Simulation summary

When Ba₅Bi₂O₂ (C2/m) is calculated with DFT (PBEsol) (remark: without LO-TO splitting), the highest zone-center phonon frequency is 319 cm-1. We ran PET-MAD-S 1.6 (machine-learned potential) on Au₆BiSn₃ (Cmc2₁) (remark: without LO-TO splitting) and found that its highest zone-center phonon frequency is 154 cm-1. When In3Al2P5 (Cm) is calculated with DFT (PBEsol) (remark: without LO-TO splitting), the highest zone-center phonon frequency is 423 cm-1. We ran PET-MAD-S 1.6 (machine-learned potential) on ZnInPS (R3m) (remark: without LO-TO splitting) and found that its highest zone-center phonon frequency is 347 cm-1. We ran DFT (PBEsol) on Ag₄Ba₃Sn₂ (C2/m) (remark: without LO-TO splitting) and found that its highest zone-center phonon frequency is 167 cm-1. We ran SevenNet-l3i5 (machine-learned potential) on LaIrGeN (P4/nmm) (remark: without LO-TO splitting) and found that its highest zone-center phonon frequency is 556 cm-1. We ran MACE-MPA-0 (machine-learned potential) on Pd₂TiZn₃ (P4mm) (remark: without LO-TO splitting) and found that its highest zone-center phonon frequency is 214 cm-1. When LaNbSi3 (P63/mmc) is calculated with DFT (PBEsol) (remark: without LO-TO splitting), the highest zone-center phonon frequency is 472 cm-1.